With DFT (r2SCAN), we obtain for modderite (cobalt monoarsenide) a magnetic moment of 0.17 μB/atom. Calculations on Nb2LiKO4 (P-3m1) with DFT (r2SCAN) yield a magnetic moment of 0.00 μB/atom. With DFT (r2SCAN), we obtain for L21 AlCu2Sc a magnetic moment of 0.00 μB/atom. Calculations on BaNiC2 (Amm2) with DFT (r2SCAN) yield a magnetic moment of 0.00 μB/atom. Calculations on aluminium monoxycarbide (I-42d) with HSE06+D3 yield a magnetic moment of 0.00 μB/atom. With DFT (r2SCAN), we obtain for ThLaB2C2 (P2/m) a magnetic moment of 0.00 μB/atom. Calculations on Al2CuAgTe4 (I-4) with HSE06+D3 yield a magnetic moment of 0.00 μB/atom. With DFT (r2SCAN), we obtain for La4Ni2ZnSn (I4/mcm) (remark: the magnetic order is undecided) a magnetic moment of 0.03 μB/atom. Calculations on Al6Mn (Cmcm) with DFT (r2SCAN) yield a magnetic moment of 0.00 μB/atom. Calculations on Rh2LaAs2 (P4/nmm) with DFT (PBE) yield a magnetic moment of 0.00 μB/atom. Calculations on Ir2HfCa (Cmcm) with r2SCAN+rVV10 yield a magnetic moment of 0.00 μB/atom. With r2SCAN+rVV10, we obtain for AlGaZnSe4 (I-4) a magnetic moment of 0.00 μB/atom. With DFT (r2SCAN), we obtain for NiCo2Ta (R-3m) (remark: the magnetic order is undecided) a magnetic moment of 0.24 μB/atom. With DFT (r2SCAN), we obtain for weberite Naples yellow (Ima2) a magnetic moment of 0.00 μB/atom. Calculations on cadmium pyroborate (P-1) with DFT (r2SCAN) yield a magnetic moment of 0.00 μB/atom. Calculations on Nb6TiS8 (P2/m) with DFT (r2SCAN) yield a magnetic moment of 0.00 μB/atom. With DFT (r2SCAN), we obtain for Ir6Gd2C (Fm-3m) (remark: the magnetic order is undecided) a magnetic moment of 0.00 μB/atom. With r2SCAN+rVV10, we obtain for tetragonal InTe (I4/mcm) a magnetic moment of 0.00 μB/atom. With optB86b-vdW, we obtain for TlGeCl2F (P21/m) a magnetic moment of 0.00 μB/atom. Calculations on LaNaGe (Pnma) with DFT (r2SCAN) yield a magnetic moment of 0.00 μB/atom. Calculations on Mg2SmSi2 (P4/mmm) with DFT (r2SCAN) (remark: 4f moments left out) yield a magnetic moment of 0.00 μB/atom. Calculations on Ba3P2H2 (P3m1) with r2SCAN+rVV10 yield a magnetic moment of 0.00 μB/atom. Calculations on Rh2CsSb2 (I4/mmm) with DFT (r2SCAN) yield a magnetic moment of 0.00 μB/atom. With DFT (r2SCAN), we obtain for L-antimony(III) oxide fluoride a magnetic moment of 0.00 μB/atom. With DFT (r2SCAN), we obtain for ThLi2N2 (P-3m1) a magnetic moment of 0.00 μB/atom. With DFT (r2SCAN), we obtain for Al2Ca3P4 (C2/c) a magnetic moment of 0.00 μB/atom. With r2SCAN+rVV10, we obtain for Y2ThTe3 (Immm) a magnetic moment of 0.00 μB/atom. Calculations on Th5GeS4 (I4/mmm) with DFT (PBE) yield a magnetic moment of 0.00 μB/atom. Calculations on C14 HfAl2 (P63/mmc) with DFT (r2SCAN) yield a magnetic moment of 0.00 μB/atom. Calculations on cubic trivanadium silicide with DFT (r2SCAN) (remark: the magnetic order is undecided) yield a magnetic moment of 0.19 μB/atom. With DFT (r2SCAN), we obtain for TiYLiO4 (Pnma) a magnetic moment of 0.00 μB/atom. With DFT (r2SCAN), we obtain for Nb5Sb4 (I4/m) a magnetic moment of 0.00 μB/atom.